compound; symmetry; method; unscreened plasma energy of free electrons [eV]; least unscreened plasma energy over polarisations [eV]; lowest plasmon [eV]; width of clear window above plasmon [eV]; sunlight absorbed by an opaque piece [%]; daylight through a 10 nm film [%]
Ba2Ni3As4; Fmmm; r2SCAN; 2.33; 0.50; 0.81; 0.00; 60; 31